Task: estimate the GGA-PBE result for neutral V(Ge) in rutile germanium dioxide (P42/mnm) (48-atom cell, Ge-rich) (remark: doubtful: it includes the strain energy of another functional's geometry).
Answer: defect formation energy 11.25 eV

Task: estimate the LDA result for Zn substituting for Pd in L11 PdPt (R-3m) (1 in 16) (remark: doubtful).
Answer: substitution energy E_sub -1.44 eV